Q: What does HSE06 hybrid DFT give for the $\mathrm{C_{O}}$-$\mathrm{Mg_{Si}}$ associate in α-quartz SiO$_{2}$ in P3$_{2}$21 (most favourable atomic arrangement for each defect charge) (remark: the spin is unsure; the supercell may bias an open shell's anisotropy; it may have changed its form; not checked against measurements)?
A: The change in formation energy at +2% biaxial strain in the (001) plane (charge 0) is 232 meV.